Within PBEsol, triclinic KVOBr3Cl [P1, no. 1] (+1.5% biaxial strain in the (001) plane) is found to have a lowest ω_opt(Γ) (< 0 if imaginary) of 50.81 cm⁻¹.
Within r2SCAN, tetragonal ordered MgS0.6Se0.4 [I-4m2, no. 119] is found to have a calculated VBM–CBM gap of 3.57 eV.